First-principles data

At the hybrid DFT (HSE06) level, ZnHf4N2S (P-6m2) shows a calculated band-gap energy of 0.00 eV. At the hybrid DFT (HSE06) level, Fe13Ti7O30 (P1) shows a calculated band-gap energy of 1.22 eV. According to hybrid DFT (HSE06), NaCu2PSe4 (I-42m) has a calculated band-gap energy of 1.96 eV. According to hybrid DFT (HSE06), La4PtTe2Se (P2/m) has a calculated band-gap energy of 0.00 eV. At the hybrid DFT (HSE06) level, U(P2S6)2 (I4_1/a) shows a calculated band-gap energy of 2.63 eV. According to hybrid DFT (HSE06), FeCo2 (P-3m1) has a calculated band-gap energy of 0.00 eV. According to hybrid DFT (HSE06), ScPtAs (F-43m) has a calculated band-gap energy of 0.00 eV. According to DFT (r2SCAN), Sc2ZrZn3 (P4/mmm) has a calculated band-gap energy of 0.00 eV. According to DFT (r2SCAN), Y2Ti3Si4 (P2_1/c) has a calculated band-gap energy of 0.00 eV. At the hybrid DFT (HSE06) level, Cs2SrNb2O7 (C2/m) shows a calculated band-gap energy of 3.11 eV. According to hybrid DFT (HSE06), MnNb2Te4 (C2/m) has a calculated band-gap energy of 0.00 eV. At the DFT (r2SCAN) level, SrCe(AsO4)2 (I-4) shows a calculated band-gap energy of 1.58 eV. According to hybrid DFT (HSE06), Ba2Ga(OH)7 (C2/c) has a calculated band-gap energy of 5.85 eV. According to hybrid DFT (HSE06), ZrV2Ni4As4 (Pm) has a calculated band-gap energy of 0.00 eV. According to hybrid DFT (HSE06), C4H2CsN3O4 (P2_1/c) has a calculated band-gap energy of 4.96 eV. According to hybrid DFT (HSE06), KGdCu2F8 (I422) has a calculated band-gap energy of 5.56 eV.